DFT results

Crystal, System, Method, Remark, "Solute segregation energy at the as-cleaved fracture surface, no redistribution to more stable sites, relative to a substitutional site in bulk Al (negative means attraction to the surface) [eV]"
Mg at the fcc Al Σ5 (210)[001] symmetric tilt GB, one segregated atom for every 0.89 nm² of boundary, DFT (r2SCAN), not checked against measurements, -0.40